Simulation summary

Formula & Space group & expt. & Theory & Remark & Result \\
\hline
TiNiTe2 & P3m1 & - & r2SCAN+rVV10 & - & calculated VBM–CBM gap 0.00 eV \\
CoSn & P63/mmc & - & r²SCAN & the magnetic order is undecided & maximum on-site magnetic moment 1.35 μB; saturation magnetisation μ_0M_s 0.00 T; magnitude of the spin polarization at the Fermi level 0.00 %; energy gain of the FM state over the most stable alternative spin configuration -3.3 meV per magnetic atom \\
CoFe3As4 & Pm & - & r²SCAN & - & average volume per atom 13.9 Å³/atom \\
Ag3GaSiO5 & P1 & - & r²SCAN & - & magnetic moment 0.00 μB/atom \\
YZrIrO6 & P21/c & - & r²SCAN & - & calculated smallest valence-to-conduction band separation at the same k-point 0.48 eV \\
TaZr4B2 & P21/m & - & r²SCAN & - & average volume per atom 17.0 Å³/atom \\
Sr27Se20S6 & Immm & - & r2SCANh & the crystal is unstable & decomposition energy for Se(s) loss 4.80 eV per Se atom \\
AuMgSb & F-43m & - & r2SCAN+rVV10 & - & average volume per atom 22.4 Å³/atom \\
ZrScYO5 & P21/c & - & r²SCAN & - & mass density 5.04 g/cm^3; formation energy with respect to competing phases 21 meV atom⁻¹; energy of cohesion 7.33 eV per atom \\
HfGaSbO6 & Pna21 & - & a learned potential, on a structure that the potential relaxed and DFT didn't & - & equilibrium volume V0 from ML force field relaxation only (no DFT relaxation) 10.65 Å³/atom; energy of formation ΔEf from a machine-learned interatomic potential at the geometry optimized with that potential rather than DFT -2.567 eV per atom; ΔE_MLIP vs. competing phases (MLIP-relaxed, not DFT-relaxed) 28 meV atom⁻¹ \\
GaInCs2O4 & I-4 & - & HSE & - & calculated VBM–CBM gap 4.01 eV \\
HfSc2N & R-3m & - & r²SCAN & - & ΔHf -1.08 eV per atom \\
CaI2 (calcium iodide) & P42/mnm & CaI2 (P-3m1): cohesive energy 221.3 kcal/mol, or 3.199 eV per atom & diffusion Monte Carlo on cohesion (with LDA's fixed nodes) & - & DMC atomization energy per atom 3.41 eV per atom \\
CoF2 (cobalt(II) fluoride) & Pbcn & CoF2 (P42/mnm): formation enthalpy -671.5 kJ/mol (298.15 K) & r2SCAN+rVV10 & - & ΔHf -2.26 eV per atom \\
PtY2As2 & Ibam & - & r²SCAN & - & mass density 7.63 g/cm^3; formation energy with respect to competing phases 176 meV atom⁻¹; energy of cohesion 5.31 eV per atom; DOS(EF) 0.07 per eV per atom \\
PtLi2S3 & P-31m & - & r2SCANh & the crystal is unstable & ΔE_hydrolysis (to H2S) -0.43 eV per H₂O \\